Simulation summary

Crystal	System	Functional	Remark	Proposed-path peak energy vs. separately adsorbed products [eV]
the reaction O3* → O2* + O* on Ru(0001) precovered with 1.9 (MeCp) per nm²	1.59 nm² cell	optB88-vdW//rev-vdW-DF2	the same calculation in rev-vdW-DF2 missed its lab check on clean surfaces' barriers; an adsorbed state may be short-lived; no saddle, as the path falls straight to the products; a reactant or product has no intact minimum	2.78